Calculated properties

Calculations on TiSn₃O₈ (Immm) (+2% biaxial strain in the (001) plane, other dimensions held) with r²SCAN (remark: doubtful) yield a mean electron mass of 0.43 electron masses.
With LDA, we obtain for fcc argon (Fm3̄m) (at 4.5 GPa) a mean electron mass of 0.47 electron masses. In experiments on Ar (solid, Fm-3m) at ambient pressure, the electron mass is 0.5 m_e (from Wannier series of Xe impurity, impurity exciton spectra).
Calculations on Ca3Ti2O7 (Imm2) with r2SCAN-L yield a mean electron mass of 1.22 electron masses.
Calculations on BaCF (C2/m) (+1.5% shear strain between [100] and [010]) with BLYP+D3 (remark: doubtful) yield a mean electron mass of 0.90 electron masses.
Calculations on HfSnPtS₆ (P3̄1c) with r2SCAN+rVV10 yield a mean electron mass of 1.11 electron masses.
Calculations on ScWN₃ (C2/m) with r²SCAN yield a mean electron mass of 0.52 electron masses.
With GLLB-SC, we obtain for PbGe₂F₆ (C2/m) a mean electron mass of 0.91 electron masses.
With r²SCAN, we obtain for AsVO₄ (I4₁/a) a mean electron mass of 0.85 electron masses.
With rVV10, we obtain for C₄H₉NO₄Se (Pc) (at 2 GPa) a mean electron mass of 1.94 electron masses.
With rVV10, we obtain for C₅H₆N₄O (P2₁) (remark: doubtful: the cell isn't fully relaxed) a mean electron mass of 4.36 electron masses.
With r2SCAN+D3(BJ), we obtain for C7H8Te (P21) (remark: doubtful) a mean electron mass of 2.52 electron masses.
With HSE06, we obtain for Rb6GaBAs4 (C2) (on the lattice of Cs6GaBAs4) a mean electron mass of 0.34 electron masses.
With r2SCAN+rVV10, we obtain for C₅H₁₃O₃P (P2₁/c) (at 1 GPa) a mean electron mass of 0.65 electron masses.
With r2SCAN+D3(BJ), we obtain for GeH₃Br (Cmc2₁) a mean electron mass of 0.52 electron masses.
Calculations on Rb₂TiClBr₅ (I4mm) with r²SCAN (remark: doubtful) yield a mean electron mass of 2.10 electron masses.
Calculations on C₆H₈P₂ (P2₁/c) with r2SCAN+D3(BJ) (remark: doubtful: the cell isn't fully relaxed) yield a mean electron mass of 0.48 electron masses.
With PBEsol+SOC, we obtain for KScSSe (R3m) a mean electron mass of 0.65 electron masses.
With LDA, we obtain for Li5SbO5 (C2/m) a mean electron mass of 0.56 electron masses.
With rVV10, we obtain for C₈H₆S₂ (P2₁/c) (-1.5% uniaxial strain along [001]) a mean electron mass of 2.73 electron masses.
With r²SCAN, we obtain for PbZn₃SSe₃ (Pmm2) (+1.5% uniaxial strain along [010], other dimensions held) a mean electron mass of 0.28 electron masses.
With PBEsol, we obtain for MgC₂ (magnesium acetylide) (P4₂/mnm) (-1.5% biaxial strain in the (100) plane) a mean electron mass of 0.43 electron masses.
Calculations on KSiO₂H (Cmcm) with PBEsol yield a mean electron mass of 0.94 electron masses.
Calculations on LiLuCl₄ (I4₁/a) with PBEsol yield a mean electron mass of 1.68 electron masses.
Calculations on C₁₈H₈Se₄ (P2₁/c) with HSE06+D3 yield a mean electron mass of 3.01 electron masses.